Computed values

According to rev-vdW-DF2//r²SCAN+rVV10, the reaction MoCl5 → MoCl4* + Cl* at a full inhibitor layer of benzoic acid (bound by PhCOOH + OH* → C7H5O2* + H2O; 4.5 per nm²) on amorphous Al2O3 with 7.2 OH per 100 Å² of surface (1.11 nm² cell) (remark: not checked against measurements; from a constrained structure, not a true saddle; one patch of a glass that a learned potential made; the slab has a lower form) has a transition-state level, with the zero of energy at the separated reactants of 4.49 eV, an Ea from the adsorbed state of 4.97 eV and a shift of the transition-state energy by the inhibitor, inhibited less uninhibited surface, each at its best site of 5.90 eV.
At the rev-vdW-DF2//r²SCAN+rVV10 level, the reaction O-[C10H23Si]* + Hf(NMe2)4 → O-Hf(NMe2)3* + [C10H23Si]NMe2 (Hf(NMe2)4 = tetrakis(dimethylamido)hafnium) at a full inhibitor layer of (dimethylamino)dimethyl(octyl)silane (bound by SiMe2(nOct)(NMe2) + H* → SiC10H23* + C2H7N; 2.8 per nm²) on amorphous SiO2 with 4.1 OH per 100 Å² of surface (1.45 nm² cell) (remark: not checked against measurements; one patch of a glass that a learned potential made; the slab has a lower form) shows a transition-state level, with the zero of energy at the separated reactants of 2.17 eV, an Ea from the adsorbed state of 3.05 eV, a reaction energy before product desorption, relative to the separated reactants of 1.41 eV and an overall reaction energy, separated reactants to separated products of 0.73 eV.